Computed values

ωB97X-D3(BJ) run on gaseous Ge(GeH3)Cl3⁻, doublet, anion of: trichloro(germyl)germane finished: largest Cl-Ge-Ge angle (at the central atom) = 101 degrees